{"formula": "a-SiO2 slab with 4.1 surface OH per nm²", "case": "(ethylcyclopentadienyl)(pyrrolyl)ruthenium adsorbed on a full inhibitor layer of acetic acid (bound by AcOH + OH* → C2H3O2* + H2O; 3.4 per nm²), 1.45 nm² cell", "xc": "transition-state theory on r2SCAN+rVV10", "remark": "not checked against measurements; one patch of a glass that a learned potential made; the slab has a lower form; with estimated vibrations", "Arrhenius Ea for molecular desorption at 250 °C [eV]": 0.64, "log10 of the pre-exponential factor for molecular desorption in s⁻¹ at 250 °C": 18.0, "log10 of the first-order rate constant for molecular desorption in s⁻¹ at 150 °C": 10.3, "log10 of the first-order rate constant for molecular desorption in s⁻¹ at 250 °C": 11.8, "log10 of the first-order rate constant for molecular desorption in s⁻¹ at 350 °C": 12.8}